{"formula": "silver(I) oxalate", "sg": "#14", "xc": "r2SCAN", "theoretical density [g cm⁻³]": 5.18, "signed distance to the hull of all other phases (positive above) [meV atom⁻¹]": 184, "atomization energy per atom [eV/atom]": 4.86}
{"formula": "Ca2CuGe2", "sg": "C2/m", "xc": "r2SCAN+rVV10", "theoretical density [g cm⁻³]": 4.58, "signed distance to the hull of all other phases (positive above) [meV atom⁻¹]": 6, "atomization energy per atom [eV/atom]": 3.96, "electronic density of states at the Fermi level N(E_F) [per eV per atom]": 0.31}